| Compound | Symmetry | System | Theory | Remark | Result |
|---|---|---|---|---|---|
| α-quartz SiO₂ | - | defect pair of a Mg substitutional on Si and a N substitutional on O, charge 0, spin 1/2, about C1 symmetry, nucleus: Mg with 3 O at 1.84 to 2.30 Å and 1 N at 2.10 Å, part of the defect, 2.1 Å from the atom with the most spin | PBEsol on HSE06 geometries | - | ²⁵Mg quadrupolar coupling constant C_Q -20.3 MHz; ∫(ρ↑ − ρ↓) dV over the atom's Voronoi cell 0.001 electrons |
| cyclic fragment cyclo[CH(SiCl)CHCHCHCH] on the Si-terminated IrSi(011) slab (cell axes b < a < c) | - | - | rev-vdW-DF2 | - | shortest adsorbate-to-substrate Si–Ir bond distance 2.34 angstrom; shortest adsorbate-to-substrate C–Si bond distance 1.93 angstrom; shortest adsorbate-to-substrate C–Ir bond distance 2.18 angstrom; Cl-Si bond length of the adsorbed species 2.12 angstrom; Si-C bond length of the adsorbed species 1.90 angstrom; longest carbon-carbon bond length in the adsorbate 1.56 angstrom |
| LaF₃(0001) | - | reaction La* + 3 F* + pyridine(g) → La vacancy + LaF3(py)(g) (py = pyridine) at a top La atom (originally bonded to 9 F), 1.33 nm² surface cell | HSE06-D3(BJ)//r2SCAN+rVV10 | not checked against measurements | energy change of the overall reaction per etched atom 4.78 eV |
| gas-phase dissociation InMe2(NMe3) → InMe2 + NMe3 | - | - | r2SCAN-D4//ωB97X-D3(BJ) | not checked against measurements | ΔE_diss(0 K) 0.68 eV |
| beta-Si₃N₄ | - | P substitutional on Si | r2SCAN with HSE06 band edges | an unsure finite-size correction; this method missed its lab check on levels | zero-phonon energy for hole capture at a centre of charge -3 4.82 eV; relaxation energy for hole capture in charge state -3 1.26 eV; avg. phonon energy (h⁺ capture at q = -3) 72 meV; Huang–Rhys factor (lower bound) for hole capture in the -3 charge state 17.5; classical barrier for nonradiative hole capture in charge state -3 2.52 eV; luminescence band width at room temperature for capture of a hole by the defect with charge -3 0.75 eV |
| single gas-phase pair of neutral Ni and W atoms | - | state: lowest found, energy reference: free atoms | scalar-relativistic LDA | not checked against measurements | energy relative to the separated atoms at R = 0.8 Å 393.8 eV; energy relative to the separated atoms at R = 0.9 Å 225.9 eV |
| YF3(010) | - | reaction Y(OCH3)2* + F* + Si(CH3)3(OCH3)(g) → Y(OCH3)3* + SiF(CH3)3(g) at a top Y atom (originally bonded to 8 F), 1.66 nm² cell | HSE06-D3(BJ)//r2SCAN+rVV10 | not checked against measurements; a state may be metastable | reaction energy of the ligand's uptake 0.37 eV |
| Cu⁻ formation via the gas-phase ion-pair process Cu(PH₃) + e → Cu⁻ + PH₃⁺ + e | - | - | B2GP-PLYP-D3(BJ)//ωB97X-D3(BJ) | not checked against measurements | thermochemical threshold at 0 K 9.11 eV |
| amorphous indium gallium zinc oxide with an atomic ratio of In:Ga:Zn = 1:1:4 | - | Zn atom (neighbours O at 1.91, 1.95, 1.97 and 2.06 Å; H at 1.76 Å; nearest metal Ga at 3.08 Å; 1.76 Å from the defect) at interstitial H (charge 0; as H on metal; nearest metals Zn at 1.7 Å, Zn at 1.8 Å, Ga at 3.1 Å, Ga at 3.2 Å and Zn at 3.7 Å) | r²SCAN | a learned potential made the glass; the structure isn't a minimum in HSE06; this form is never the stable one in HSE06 | s-channel spin population in the atom's projector augmented-wave sphere -0.014 electrons; p-orbital spin population in the atom's PAW sphere -0.008 electrons; net spin of d character in the atom's projector augmented-wave sphere 0.094 electrons |
| rutile SnO₂ | #136 | Be substitutional on Sn | HSE | this charge state isn't settled | d_min(Be–O), q = -2 1.61 angstrom; off-centre displacement of the Be atom at charge -2 0.82 angstrom |
| thermal ALD of Ir on Ir(111) from Ir(C2H4)2Cp, then CH3CH(CH3)OH | - | doses: 10 Pa for 2 s then 100 Pa for 10 s, with 5 s purges | a mean-field microkinetic model on RPBE//rev-vdW-DF2 (worse than guessing on published processes) | this model missed its lab check; the model has no sink for the precursor's carbon, so any that stays limits growth; no growth of Ir; that may be false, as this functional puts deposition too far uphill | net areal density of Ir atoms added per cycle at 100 °C 0.00 atoms/nm²; net areal density of Ir atoms added per cycle at 200 °C 0.00 atoms/nm²; net areal density of Ir atoms added per cycle at 300 °C 0.00 atoms/nm²; net areal density of Ir atoms added per cycle at 400 °C 0.00 atoms/nm² |
| amorphous oxide of In and Ga in the atomic ratio 1:1 | - | Ga atom (bonded to 4 O at 1.81 to 1.89 Å) (the higher in coupling of 2 such), pristine structure from quench run 2 | HSE06 on r2SCAN geometries | such values missed their lab check; a learned potential made the glass | quadrupole interaction constant C_Q of the ⁷¹Ga nucleus 22.3 MHz |
| the reaction Mo(OH)Cl4* → MoCl4* + OH* on Si-terminated hexagonal MoSi2(10-11) | - | - | r2SCAN+rVV10//rev-vdW-DF2 | the same calculation in rev-vdW-DF2 missed its lab check; the surface itself rearranges | activation barrier relative to the adsorbed reactant 0.77 eV |
| 3C-SiC | #216 | Cd substitutional on Si, [defect] = 1×10²⁰ cm⁻³, q = -2, ignoring scattering from mobile carriers | PBEsol (partly with r2SCAN force constants) + T-matrix and Boltzmann transport | the same calculation in r2SCAN missed its lab check on dopants that give free carriers; from a small supercell, whose images affect the defect strongly | average phonon-defect scattering rate at 2 THz due to the mass difference only 0.89 ns⁻¹; average phonon-defect scattering rate at 3 THz due to the mass difference only 7.3 ns⁻¹; average phonon-defect scattering rate at 4 THz due to the mass difference only 56 ns⁻¹; average phonon-defect scattering rate at 6 THz due to the mass difference only 260 ns⁻¹; average phonon-defect scattering rate at 8 THz due to the mass difference only 76 ns⁻¹; average phonon-defect scattering rate at 12 THz due to the mass difference only 61 ns⁻¹ |
| bare Cu(111) slab | - | reaction [C4H9O3P]H* + RuO4 → [C4H9O3P]RuO3(OH)* at a full inhibitor layer of butylphosphonic acid (bound by BuPO3H2 → PC4H10O3* + ½ H2; 5.4 per nm²), less one molecule per cell,, surface cell area 1.48 nm², p = 10 Pa | transition-state theory on rev-vdW-DF2//r2SCAN+rVV10 | not checked against measurements; from a constrained structure, not a true saddle; its electronic state is in doubt; the adsorbed precursor is ionized, so this holds only at about one per cell; the rate leaves out the wait in a deeper state, so may be far too fast; the reference layer relaxed to a lower form; the top may be a constrained point on the way into the layer; with estimated vibrations | Arrhenius activation energy of the reaction from the adsorbed state at 250 °C 0.90 eV; decadic logarithm of the rate coefficient in s⁻¹ for reaction out of the adsorbed state at 250 °C 3.4 |
| gaseous SnCl3(O2CH) | - | name: trichloro(formato)tin | ωB97M-V//ωB97X-D3(BJ) | not checked against measurements | vertical ionization potential 11.71 eV; adiabatic ionization energy (rearranged cation) 10.53 eV; vertical electron affinity EA_v 0.93 eV; EA_ad 2.40 eV; E(neutral) − E(anion) at the anion's equilibrium geometry 3.82 eV |
| gaseous SiMeEt | - | name: ethyl(methyl)silicon | B2GP-PLYP-D3(BJ)//ωB97X-D3(BJ) | not checked against measurements | vertical ionization potential 7.99 eV; adiabatic IE 7.53 eV; vertical electron affinity EA_v 0.32 eV; E(neutral) − E(anion) at the anion's equilibrium geometry 0.52 eV |
| low-density amorphous structure of InGaZnO₄ at 4.75 grams per cubic centimetre | - | In atom (with a share of the trapped electrons; neighbours O at 2.11, 2.12 and 2.21 Å; nearest metal Zn at 2.64 Å; 1.87 Å from the defect) at an O vacancy (charge 0; the missing O was bonded to 2 In and 1 Zn; nearest metals Zn at 1.6 Å, In at 1.9 Å, In at 2.5 Å, Ga at 3.0 Å and Ga at 3.5 Å) | r²SCAN | such values missed their lab check, which had only other elements; a learned potential made the glass | nuclear quadrupole interaction constant C_Q(¹¹⁵In) -247 MHz; EFG asymmetry parameter η 0.26 |
| F-terminated Si₀.₅Ge₀.₅(100)-(2×1) surface with one F per dimer atom | - | etch step (*Ge)2GeF2 + H(g) → (*Ge)GeHF2 + *Ge• (H• breaking the Ge-Ge back bond; once the site has reacted with 1 F2), 1.22 nm² surface cell | rev-vdW-DF2//r2SCAN+rVV10 | not checked against measurements; its electronic state is in doubt; one random arrangement of the alloy | ΔE from the separated reactants to the product -1.52 eV |
| peroxide defect formed by hole self-trapping (charge state +2) in amorphous In-Ga-Zn-O (In:Ga:Zn = 1:3:6) | - | - | HISS | a learned potential made the glass; not checked against measurements, and a related check on crystals missed | SD of ε(+2/0) over sites at the valence band top 0.30 eV; s.d. across sites at the valence band maximum of the transition energy level ε(+2/0), with the VBM as the energy zero 0.34 eV |
| silicon vacancy (V_Si) in the vicinity of the Si(001)-HfO₂ interface | - | 0.3 Å into the Si from interface 1, the upper (001) face of Si against HfO2, at a site bonded to 2 O + 2 Si | HSE | one site in one model; a metastable level; includes a wider rearrangement of the stack; not converged with the cell's size; this method missed its lab check; includes rebonding | defect level for the vertical transition from charge -1 to -2, measured from the silicon valence band edge 1.18 eV; reorganization energy in the final charge state, q = -1 → -2 0.37 eV; defect level for the vertical transition from charge -2 to -1, measured from the silicon valence band edge 0.39 eV; reorganization energy in the final charge state, q = -2 → -1 0.43 eV; total mass-weighted displacement, -1/-2 5.5 amu^½ Å |
| gaseous 4-NCC6H4NH2 | - | name: 4-aminobenzonitrile | ωB97M-V//ωB97X-D3(BJ) | more diffuse functions might bind the anion more; the ion is at best metastable; a dipole-bound anion wouldn't show in this basis | EA_ad -0.24 eV |
| gaseous CHBrI2 | - | name: bromodiiodomethane | ωB97M-V//ωB97X-D3(BJ) | - | I 5p character of the vertically ionized orbital 96 %; rms radius of the hole orbital for vertical ionization 2.3 angstrom |
| cluster of 3 Ru atoms on TiN(111) where the next N layer is replaced in full by O | - | non-reacted adsorption configuration | r2SCAN+rVV10 | this method missed its lab check; its magnetic state differs between methods; an idealized termination | energy of the heaped or upright form less the flat-lying form 0.15 eV |
| MoHCp adsorbed on Si-terminated Mo3Si(110) | - | - | rev-vdW-DF2 | - | shortest adsorbate-to-substrate Mo–Si bond distance 2.50 angstrom; shortest bond between an Mo atom of the adsorbate and an Mo atom of the surface 2.72 angstrom; shortest adsorbate-to-substrate H–Mo bond distance 1.91 angstrom; longest Mo-C bond length in the adsorbate 2.36 angstrom; longest carbon-carbon bond length in the adsorbate 1.44 angstrom; Mo-H bond length of the adsorbed species 1.81 angstrom |
| electron-impact fragmentation of SiH₃(OCH₂CF₃) gas into the positive ion SiH₃⁺ and the negative ion OCH₂CF₃⁻ | - | - | ωB97M-V//ωB97X-D3(BJ) | not checked against measurements | thermochemical threshold at 0 K 10.28 eV |
| P42/nmc tetragonal HfO₂ containing 25% germanium on the metal sites | - | unstressed, disorder represented by a single Hf₂₄Ge₈O₆₄ quasirandom cell | LDA | not checked against measurements; the tetragonal cell is distorted, and is tetragonal only on average | calculated band gap (counting any defect levels) 3.7 eV |
| RuAl | Pm-3m | Fe on Al's site at the antiphase boundary on (110), with a shift of 1/2[1-11], after sliding sideways from the ideal structure | r²SCAN | not checked against measurements | segregation energy at the site closest to the fault plane (negative = bound) 0.014 eV |
| amorphous In-Ga-Zn oxide (In:Ga:Zn = 5:1:6) | - | O atom (bonded to 2 In and 2 Zn; 3.60 Å from the defect) at an O vacancy (charge +2; the missing O was bonded to 2 In and 1 Ga; nearest metals In at 2.2 Å, Ga at 2.5 Å, Zn at 3.2 Å, Zn at 3.3 Å and In at 3.3 Å) | r²SCAN | such values missed their lab check; a learned potential made the glass; includes a lasting rearrangement of the glass | ¹⁷O quadrupole coupling constant (C_Q) 5.36 MHz; EFG asymmetry parameter η 0.30 |
| polar orthorhombic (Pca21) HfO2 with La on 6.25% of the cation sites, Y on 6.25% of the cation sites and compensating vacancies on 3.12% of the O sites | - | stress-free, one quasi-random Hf28La2Y2O62 cell, single domain, axis 1 the long one and 3 along the polarization as counted from fluorite | GGA-PBEsol | not checked against measurements | stiffness tensor element c44 61 GPa; stiffness tensor element c55 64 GPa; stiffness tensor element c66 84 GPa |
| the aqueous cleavage of the Si-O bond of Si(CH3)(OH)2-OSiH3 (a cluster model of a low-k organosilicate) by OH⁻ with N(CH3)4⁺ | - | 3 further explicit waters, etchant at 1 mol/L, its parts already together, associative path | ωB97M-V/C-PCM//B3LYP-D4 | this method missed its lab check; the change with temperature is unreliable | lg(k/s⁻¹) per bond from Eyring theory at 80 °C and c(preassociated etchant) = 1 mol/L 3.8 |
| TaCl₅/C54-TiSi₂(001), clean surface | - | coverage 0.64 per nm², reacted: split into TaCl4 (on Si and Ti) and Cl (on Ti), 1 Ta-Cl bond opened | optB88-vdW | not checked against measurements; the thin slab distorts; the surface is metastable, as it has a lower form; other products may be lower | energy of reactive adsorption from the gas phase, negative for exothermic adsorption -5.55 eV |